At the GGA-PBEsol level, BaPdZn2 (#166) shows a bulk modulus of 54 GPa.
According to rVV10, Sn3S2Se4 (#8) (under biaxial strain of +0.5% in the (001) plane) has a lowest optical phonon at the zone centre (negative if imaginary) of 47.49 cm⁻¹.
At the GGA-PBEsol level, La2AuCu (#225) shows a density of states within about 0.2 eV of the Fermi level of 0.961 states/eV per atom and a mean Fermi velocity of 3.672 10⁵ m/s.
Measurements on Nb0.5Ta0.5 (alloy, Im-3m) find a resistivity of 16.66 μΩ cm (300 K, drawn wire). At the GGA-PBEsol level, ordered Nb0.5Ta0.5 (#65) shows a phonon-limited resistivity at 300 K of 15 μΩ cm.
According to r²SCAN, VPdSb (F-43m) (at 2.5 GPa) has a magnetic moment of 0.7 μB per atom.
According to HSE, ordered In0.8Al0.2As (#82) has a formation energy of -0.4 eV per atom.
According to GGA-PBEsol, Cu2GeSSe2 (#36) has a volume of 20 Å³ per atom.
At the HSE level, CaAuZn2Si (I4mm) (-3.6% uniaxial strain along [100]) shows a calculated band gap of 0.0 eV.
According to DD-RSH-CAM, ordered AsSbS1.5Se1.5 (#160) has a calculated band gap of 0.6 eV.
According to GGA-PBEsol, Rb2AgAlCl6 (Fm-3m) (remark: without LO-TO splitting) has a highest zone-center phonon of 330 cm⁻¹.
According to HSE, Y3Pt2Ga (#123) has a calculated band gap of 0.0 eV.
According to SevenNet-l3i5 (machine-learned potential), WTiSi2 (#44) has a bulk modulus of 171 GPa.
According to PET-OMAD-S (machine-learned potential), MgCdZnTe3 (#186) has a volume of 32 Å³ per atom.
According to r²SCAN, Ti2GaP (#166) has a volume of 16 Å³ per atom.
At the r²SCAN level, Pd2InAl (P4/mmm) shows a density of states within about 0.2 eV of the Fermi level of 0.305 states/eV per atom, a Drude plasma energy (mean over directions) of 7.525 eV, a Drude plasma energy (in the basal plane) of 7.825 eV, a Drude plasma energy (along c) of 6.884 eV, a resistivity times mean free path, ρλ (mean over directions) of 9.417 10⁻¹⁶ Ω m² and a resistivity times mean free path, ρλ (in the basal plane) of 8.630 10⁻¹⁶ Ω m².
According to r²SCAN, In3GaTeS3 (Pm) (+1.5% biaxial strain in the (001) plane, other dimensions held) has a mean distance to the nearest neighbour of 2.518 Å, a shortest distance from Ga to its first shell of neighbours of 2.329 Å and a longest distance from Ga to its first shell of neighbours of 2.707 Å.